Computed values

Crystal  Case  Functional  Remark  Result
otherwise H-covered 4H-SiC(000-1) with bilayer steps  reaction H2O(g) → OH* + H* (dissociative adsorption; OH goes to the Si atom and H to the C atom) at an atom of a step's edge and a top atom bonded to it (bare Si and bare C), 2.62 nm² cell  r2SCAN+rVV10  -  length of the new O-Si bond in the product 1.67 Å; length of the new H-C bond in the product 1.10 Å
β-phase Si3N4 (0001) facet with areal densities [Si-H] = 6.0 nm⁻² and [NH] = 6.0 nm⁻²  reaction RuO4 → RuO4(H)* (in which the surface's Si-H bond parts, with what it took from the surface in brackets), 1.50 nm² surface unit cell  r2SCAN+rVV10  -  length of the new O-Si bond in the product 1.66 Å; length of the new O-H bond in the product 0.98 Å
Si(100) (2×1) reconstructed surface with every dimer atom capped by one Cl  reaction MoO2Cl2 → MoO2Cl2(Cl)* (in which the surface's Si-Cl bond parts, with what it took from the surface in brackets), 1.18 nm² surface unit cell  r2SCAN+rVV10  -  length of the new O-Si bond in the product 1.65 Å
amorphous SiO2 with 4.1 OH per nm²  reaction C4H10O3P* + H2O → BuPO3H2 + OH* at a full inhibitor layer of butylphosphonic acid (bound by BuPO3H2 + OH* → PC4H10O3* + H2O; 3.4 per nm²), 1.45 nm² cell  r2SCAN+rVV10  one patch of a glass that a learned potential made; the slab has a lower form  length of the new O-Si bond in the product 1.60 Å